First-principles data

Heusler UNi2Sn (110) surface, film 9.0 angstroms in thickness; r²SCAN; density of states within about 0.2 eV of the Fermi level: 1.064 states/eV per atom; spin polarisation near the Fermi level: 45.19 %; largest spin moment on one atom: 2.314 μB
orthorhombic perovskite CaTiO3, substitutional Bi on the Ca site, 12.5% Bi substitution; r²SCAN; lattice constant a: 5.472 Å; lattice constant b: 7.660 Å; lattice constant c: 5.376 Å; mean distance from the doped site to its 8 nearest neighbours: 2.500 Å; change in volume per atom: 1.134 %
W2SnTe4Se2, 2D form; PBEsol (remark: doubtful); density of states within about 0.4 eV of the Fermi level: 0.450 states/eV per atom
Pt4Pd3 (space group Immm, orthorhombic); PBEsol; elastic Debye temperature: 261.9 K